{"compound": "Li4ZrCO6", "space_group": "C2", "system": "on the lattice of Li4TiCO6", "method": "r2SCAN", "avg. NN distance rNN [Å]": 1.661, "mean bond length between the Zr site and its 3 nearest neighbours [Å]": 1.934}
{"compound": "Mg2ZrO4", "space_group": "Imma", "system": "+3% axial strain along [010] at fixed cross-section", "method": "PBEsol", "avg. NN distance rNN [Å]": 2.058, "minimum first-shell coordination distance d_min of O [Å]": 2.032, "d_max from O to its first coordination shell [Å]": 2.149}
{"compound": "MoSTe", "space_group": "Cm", "system": "+4.5% axial strain along [001] at fixed cross-section", "method": "PBE+D3(BJ)", "avg. NN distance rNN [Å]": 2.517, "minimum first-shell coordination distance d_min of S [Å]": 2.415, "d_max from S to its first coordination shell [Å]": 2.429}
{"compound": "cubic ZnTe", "system": "(001)-plane biaxial strain: +1%, cell clamped out of plane", "method": "PBE", "avg. NN distance rNN [Å]": 2.694, "minimum first-shell coordination distance d_min of Zn [Å]": 2.694, "d_max from Zn to its first coordination shell [Å]": 2.694}
{"compound": "TaSiC2", "space_group": "P-4m2", "system": "at the lattice parameters of VSiC2", "method": "PBE", "avg. NN distance rNN [Å]": 1.898, "mean bond length between the Ta site and its 4 nearest neighbours [Å]": 2.025}
{"compound": "alpha-Si3N4", "space_group": "P31c", "system": "+1% biaxial strain in the (0001) plane, other dimensions held", "method": "PBEsol", "avg. NN distance rNN [Å]": 1.742, "minimum first-shell coordination distance d_min of Si [Å]": 1.735, "d_max from Si to its first coordination shell [Å]": 1.762}
{"compound": "VW", "space_group": "Cmmm", "system": "(001)-plane biaxial strain: -4.5%, cell clamped out of plane", "method": "PBE", "avg. NN distance rNN [Å]": 2.589, "minimum first-shell coordination distance d_min of W [Å]": 2.589, "d_max from W to its first coordination shell [Å]": 2.607}
{"compound": "NbCrN2", "space_group": "P-6m2", "system": "at the lattice parameters of NbVN2", "method": "PBE", "avg. NN distance rNN [Å]": 2.128, "mean bond length between the Cr site and its 6 nearest neighbours [Å]": 2.098}
{"compound": "YGa3N4", "space_group": "C2/m", "system": "at the lattice parameters of YSc3N4", "method": "PBE", "avg. NN distance rNN [Å]": 2.035, "mean bond length between the Ga site and its 6 nearest neighbours [Å]": 2.291}
{"compound": "Sn5Si9", "space_group": "Imm2", "system": "at the lattice parameters of Ge5Si9", "method": "PBEsol", "avg. NN distance rNN [Å]": 2.354, "mean bond length between the Sn site and its 4 nearest neighbours [Å]": 2.543}
{"compound": "HfZrTiN3", "space_group": "P-6m2", "system": "(0001)-plane biaxial strain: +1%, cell clamped out of plane", "method": "PBE", "avg. NN distance rNN [Å]": 2.238, "minimum first-shell coordination distance d_min of Ti [Å]": 2.210, "d_max from Ti to its first coordination shell [Å]": 2.215}
{"compound": "Hf2ZrSiO8", "space_group": "P-4m2", "system": "at the lattice parameters of Hf2ZrTiO8", "method": "PBEsol", "avg. NN distance rNN [Å]": 2.000, "mean bond length between the Si site and its 4 nearest neighbours [Å]": 1.941}
{"compound": "In2GaAl3P2N4", "space_group": "P1", "system": "(001)-plane biaxial strain: +3.6%, cell clamped out of plane", "method": "PBE", "avg. NN distance rNN [Å]": 2.093, "minimum first-shell coordination distance d_min of Ga [Å]": 1.996, "d_max from Ga to its first coordination shell [Å]": 2.340}
{"compound": "ordered Ga1.5Al0.5O3", "space_group": "Cm", "system": "+2% axial strain along [010] at fixed cross-section", "method": "PBEsol", "avg. NN distance rNN [Å]": 1.864, "minimum first-shell coordination distance d_min of Ga [Å]": 1.839, "d_max from Ga to its first coordination shell [Å]": 2.097}
{"compound": "Li3Au", "space_group": "Fm-3m", "method": "PBEsol", "remark": "doubtful", "avg. NN distance rNN [Å]": 2.689, "a-axis length [Å]": 6.211, "mean bond length between the Au site and its 8 nearest neighbours [Å]": 2.689, "lab value": "a = 6.302 Å (Fe3Al type (D0_3))"}
{"compound": "MgGeZn2O4", "space_group": "P3m1", "system": "at the lattice parameters of MgCdZn2O4", "method": "PBE", "avg. NN distance rNN [Å]": 2.026, "mean bond length between the Ge site and its 4 nearest neighbours [Å]": 2.242}
{"compound": "Cd3BN3", "space_group": "P4/mmm", "system": "at the lattice parameters of Mn3BN3", "method": "PBEsol", "avg. NN distance rNN [Å]": 1.728, "d_avg (Cd site to first-shell neighbours) [Å]": 2.073}
{"compound": "In2GaAs2Sb", "space_group": "P3m1", "system": "on the lattice of In2GaP2Sb", "method": "PBE", "avg. NN distance rNN [Å]": 2.590, "mean bond length between the As site and its 4 nearest neighbours [Å]": 2.591}
{"compound": "SnGeTiSiO8", "space_group": "Imm2", "system": "on the lattice of SnGeHfSiO8", "method": "PBEsol", "avg. NN distance rNN [Å]": 1.887, "mean bond length between the Ti site and its 6 nearest neighbours [Å]": 1.988}
{"compound": "ordered AlAs0.5Sb0.5", "space_group": "P-4m2", "system": "(001)-plane biaxial strain: +2%, cell clamped out of plane", "method": "PBE", "avg. NN distance rNN [Å]": 2.596, "minimum first-shell coordination distance d_min of As [Å]": 2.564, "d_max from As to its first coordination shell [Å]": 2.564}
{"compound": "AuLi", "space_group": "P63/mmc", "system": "on the lattice of AuSn", "method": "PBEsol", "avg. NN distance rNN [Å]": 2.812, "mean bond length between the Li site and its 6 nearest neighbours [Å]": 2.859}
{"compound": "Ge2COS", "space_group": "Cc", "system": "(001)-plane biaxial strain: +1.5%, cell clamped out of plane", "method": "PBE", "avg. NN distance rNN [Å]": 1.924, "minimum first-shell coordination distance d_min of C [Å]": 1.878, "d_max from C to its first coordination shell [Å]": 1.896}
{"compound": "PbZrO3", "space_group": "P4mm", "method": "PBEsol", "avg. NN distance rNN [Å]": 2.125, "a-axis length [Å]": 4.105, "cell length c [Å]": 4.251, "mean bond length between the Zr site and its 5 nearest neighbours [Å]": 2.057}
{"compound": "wurtzite LiCl", "system": "[0001], [11-20] shear strain component = +3%", "method": "PBEsol", "avg. NN distance rNN [Å]": 2.352, "minimum first-shell coordination distance d_min of Cl [Å]": 2.352, "d_max from Cl to its first coordination shell [Å]": 2.361}
{"compound": "SbBiN2O", "space_group": "Cc", "system": "[010], [001] shear strain component = +5.4%", "method": "PBEsol", "avg. NN distance rNN [Å]": 2.116, "minimum first-shell coordination distance d_min of N [Å]": 2.100, "d_max from N to its first coordination shell [Å]": 2.558}
{"compound": "WMoP2Br2", "space_group": "P-6m2", "system": "at the lattice parameters of WMoP2Cl2", "method": "PBE+D3(BJ)", "avg. NN distance rNN [Å]": 2.540, "mean bond length between the Br site and its 3 nearest neighbours [Å]": 2.633}
{"compound": "PtAl", "space_group": "Pm-3m", "system": "at the lattice parameters of CoAl", "method": "PBEsol", "avg. NN distance rNN [Å]": 2.451, "mean bond length between the Pt site and its 8 nearest neighbours [Å]": 2.451}
{"compound": "Zr2NiZnAl2", "space_group": "C2/m", "system": "(001)-plane biaxial strain: -3%, cell clamped out of plane", "method": "PBEsol", "avg. NN distance rNN [Å]": 2.500, "minimum first-shell coordination distance d_min of Zr [Å]": 2.733, "d_max from Zr to its first coordination shell [Å]": 3.355}
{"compound": "Al3As2Sb", "space_group": "P3m1", "method": "PBEsol", "remark": "doubtful", "avg. NN distance rNN [Å]": 2.493, "cell length c [Å]": 10.14}
{"compound": "VSe2", "system": "2D sheet, uniaxially strained by +0.5% along a shortest lattice vector", "method": "PBEsol", "remark": "not the ground state", "avg. NN distance rNN [Å]": 2.461, "geometric thickness (center to center of the outermost atoms) [Å]": 3.162, "minimum first-shell coordination distance d_min of V [Å]": 2.461, "d_max from V to its first coordination shell [Å]": 2.465, "in-plane transverse strain [%]": -0.068}
{"compound": "Ge8SiC", "space_group": "Imm2", "system": "[100], [010] shear strain component = +3.38%", "method": "PBE", "avg. NN distance rNN [Å]": 2.360, "minimum first-shell coordination distance d_min of C [Å]": 2.205, "d_max from C to its first coordination shell [Å]": 2.205}
{"compound": "ScN", "space_group": "F-43m", "system": "at the lattice parameters of InN", "method": "PBE", "avg. NN distance rNN [Å]": 2.188, "mean bond length between the Sc site and its 4 nearest neighbours [Å]": 2.188}